r2SCAN+D3(BJ)-ATM gives the (001) surface of Pt5PdCu6 [P2/m] (19.5 Å film) a work function of 5.29 eV.
BLYP gives rhombohedral CsF6Pt(11-20) [R-3m] (8.0 Å thick film) a work function of 7.44 eV.
r²SCAN predicts that hexagonal Co3GaSc2(10-10) [P63/mmc] (12.9 Å thick film) has a work function of 3.54 eV.
HSE gives orthorhombic Ga5NiSc6(010) [Cmmm] (20.8 Å thick film) (remark: doubtful: the result may have an error that comes from the set-up or the analysis) a work function of 3.91 eV.
HSE gives tetragonal Ge2HfNi(100) [P4/nmm] (7.6 Å thick film) a work function of 4.22 eV.
r²SCAN predicts that tetragonal Pt4Rh4Ru(100) [I4/mmm] (4.1 Å thick film) has a work function of 4.70 eV.
r2SCAN+SOC predicts that tetragonal BaSb2Zn2(100) [P4/nmm] (10.1 Å thick film) has a work function of 3.57 eV.
r²SCAN gives the (100) surface of Sr2Pt2Al3 [C2/m] (14.6 Å film) a work function of 2.99 eV.
rSCAN gives the (010) surface of CrAs2 [Cmc21] (11.3 Å film) a work function of 5.01 eV.
GGA-PBEsol predicts that tetragonal NNbZr(100) [P4/nmm] (9.9 Å thick film) has a work function of 3.34 eV.
HISS gives rhombohedral Pd2Te3(10-11) [R-3c] (11.5 Å thick film) a work function of 5.28 eV.
r2SCAN+rVV10 gives monoclinic BiCoZr3(010) [P21/m] (7.9 Å thick film) a work function of 3.68 eV.
HSE gives hexagonal Pt2Te(10-10) [P63/mmc] (13.5 Å thick film) a work function of 4.97 eV.
GGA-PBEsol predicts that hexagonal AlPd6Sn2(10-10) [P-62m] (6.1 Å thick film) (remark: doubtful) has a work function of 4.74 eV.
HSE12s predicts that tetragonal CSi4(110) [I41/amd] (9.9 Å thick film) has a work function of 4.53 eV.
vdW-DF-cx predicts that tetragonal ordered Mg0.8Zn0.2Ag(110) [P4/mmm] (4.6 Å thick film) has a work function of 3.51 eV.
GGA-PBEsol gives trigonal Rh2Sc3(0001) [P-3m1] (16.6 Å thick film) a work function of 2.85 eV.
HISS predicts that tetragonal CuFe4Rh5(101) [P4/mmm] (8.8 Å thick film) has a work function of 3.79 eV.
GGA-PBEsol predicts that the (11-20) surface of SrMgZn2Ge2 [P-3m1] (10.7 Å film) has a work function of 3.74 eV.
HISS+SOC gives the (001) surface of Ta4NbC4 [I4/m] (6.7 Å film) a work function of 3.50 eV.
r2SCAN+rVV10 predicts that the (110) surface of PdAuIn2 [Fm-3m] (11.7 Å film) has a work function of 4.50 eV.
HSE predicts that tetragonal CaFeNP(100) [P4/nmm] (7.3 Å thick film) (remark: doubtful) has a work function of 3.07 eV.
HSE12s gives the (101) surface of Y5PtAu4 [P4/mmm] (6.9 Å film) a work function of 3.32 eV.
GGA-PBEsol predicts that tetragonal Pt3Rh(100) [I4/mmm] (5.8 Å thick film) has a work function of 5.64 eV.